Simulation summary

| formula | system | theory | remark | decadic logarithm of the rate per available site in 1/s, from the gas phase over the barrier, at 1 Torr and 300 °C | decadic logarithm of the rate per available site in 1/s, from the gas phase over the barrier, at 1 Torr and 400 °C | decadic logarithm of the rate per available site in 1/s, from the gas phase over the barrier, at 1 Torr and 500 °C | log10 of the rate constant in s⁻¹ from the adsorbed state at 300 °C | log10 of the rate constant in s⁻¹ from the adsorbed state at 400 °C | log10 of the rate constant in s⁻¹ from the adsorbed state at 500 °C |
|---|---|---|---|---|---|---|---|---|---|
| Cl-covered Ge(111) | reaction SiH2Cl2(g) + Cl* → H* + SiHCl3(g) (exchange with a surface group; the two bonds swap partners) at a surface Ge atom, 1.25 nm² cell | transition-state theory on HSE06-D3(BJ)//r²SCAN+rVV10 | not checked against measurements | -13.4 | -11.2 | -9.6 | -5.0 | -2.6 | -0.8 |